DFT results

polar o-HfO₂ co-doped on the cation sublattice with Sc (6.25%) and W (3.12%), fully relaxed at zero stress, one Hf₂₉Sc₂WO₆₄ special quasirandom structure, uniform switching path that exchanges the polar and spacer layers by r²SCAN+rVV10 (remark: not checked against measurements) → energy of the switched state referenced to the as-built state, dopants staying on the same sites 1.3 meV per formula unit, ½ΔP on switching, c-axis component 53.9 μC/cm2
wurtzite AlN co-doped with B (4.17% of cation sites) and Lu (4.17% of cation sites), zero pressure, single Al₄₄B₂Lu₂N₄₈ SQS realization, uniform (no nucleation or domain walls) switching through the layered hexagonal structure by DFT-LDA (remark: the same calculation in r2SCAN+rVV10 missed its lab check; real films switch at far lower fields) → ideal coercive field from the steepest point of the switching energy profile, forward 28.9 MV/cm, intrinsic coercive field for backward switching, from the steepest slope of the energy path 29.1 MV/cm
A-type La₂O₃, silicon-on-lanthanum substitution, charge 0, spin 1/2, about Cs symmetry, nucleus: La with 7 O at 2.33 to 2.76 Å, 3.86 Å from the atom with the most spin, mean of 2 alike by PBEsol on HSE06 geometries (remark: hardly checked against measurements for such a metal; this charge is never the stable one; probably depends on the cell's size; the orbital term is left out, and may be large; the isotropic part lacks core polarization) → A_iso(¹³⁹La) 24.8 MHz, b(¹³⁹La) (A∥ = a_iso + 2b) -0.38 MHz
amorphous In-Ga-Zn oxide (In:Ga:Zn = 1:3:6), O atom (bonded to 1 In, 1 Ga and 1 Zn; to 1 In, 2 Ga and 1 Zn without the defect; 2.60 Å from the defect) at an O vacancy holding two H (charge +2; as one H on metal and a hydroxyl; the missing O was bonded to 1 Ga and 3 Zn; nearest metals Ga at 1.6 Å, Zn at 2.1 Å, Zn at 2.1 Å, Zn at 2.6 Å and In at 3.4 Å) by HSE06 on r²SCAN geometries (remark: such values missed their lab check; a learned potential made the glass) → oxygen-17 quadrupolar coupling C_Q 2.91 MHz
a 6-atom In cluster on bare cubic TaN(100), distorted, unreacted with the surface by RPBE (remark: the same calculation in r2SCAN+rVV10 missed its lab check; a soft, vacancy-free slab, unlike the real crystal) → ΔE(upright or heaped − flat-lying) 0.41 eV
surface step RhCl(CO)(ads) → RhCl(ads) + CO(ads) on Al/Rh-terminated RhAl(110) with a preadsorbed Cl coverage of 4.0 nm⁻², surface cell area 1.01 nm² by harmonic transition-state theory on r²SCAN+rVV10//rev-vdW-DF2 (remark: the same calculation in rev-vdW-DF2 missed its lab check on clean surfaces' barriers; the barrier may be too high, as the path starts above the reactants' lowest state) → base-10 logarithm of the per-site reverse rate constant in s⁻¹ at 300 °C and unit coverages 9.3
surface step Co(CO)(NO)(ads) → Co(NO)(ads) + CO(ads) on Al/Co-terminated CoAl(110) with a preadsorbed O coverage of 11.0 nm⁻², surface cell area 0.91 nm² by optB88-vdW//rev-vdW-DF2 (remark: the same calculation in rev-vdW-DF2 missed its lab check on clean surfaces' barriers; the surface itself rearranges; the program warned about an electronic state; it binds differently on the clean surface) → transition-state destabilization relative to the clean surface, both energies referenced to the gas (positive = less stable) 0.98 eV
amorphous In-Zn mixed oxide with a molar In-to-Zn ratio of 2:1, O atom (neighbours In at 2.17 Å (which has 5 O), In at 2.18 Å (6 O), In at 2.20 Å (6 O), In at 2.26 Å (6 O)), defect-free, melt-quenched sample 4, broadened by 1 eV, energy scale aligned to the experimental peak of ZnO by LAK with a full core hole on r²SCAN geometries (remark: such values missed their lab check; a learned potential made the glass) → oxygen K-edge XAS onset (0.25 Mb cross-section threshold) 531.61 eV, O K-edge XAS centroid (528–548 eV) 538.25 eV, photon energy of the 1st of 3 absorption maxima at the oxygen K edge 533.7 eV, absorption peak position E_peak at the O K edge (peak 2 of 3) 538.8 eV, O K-edge XANES peak position (peak 3 of 3) 546.6 eV